{"compound": "(010)-oriented β-Ga₂O₃ with a hydroxylated surface (terminal OH: 5.8 × 10¹⁴ cm⁻², bridging OH: 5.8 × 10¹⁴ cm⁻²)", "system": "surface Ga atom (bonded to 4 O, and to F of the adsorbate; 1.8 Å below the adsorbate-free surface's top heavy atom) beside intact adsorbed MoF6, coverage 0.73 per nm²", "method": "r2SCAN ΔSCF on r2SCAN+rVV10 geometries", "remark": "its lab check passed, but had no case like this; at best metastable, as a reacted form is lower; a bond of the surface opens", "EB(Ga 2p3/2) − EB(substrate Ga 2p3/2) [eV]": 0.48, "initial-state term of ΔEB(Ga 2p3/2) relative to the substrate line [eV]": 0.30, "final-state contribution to the Ga 2p3/2 core-level shift relative to the substrate peak [eV]": 0.18}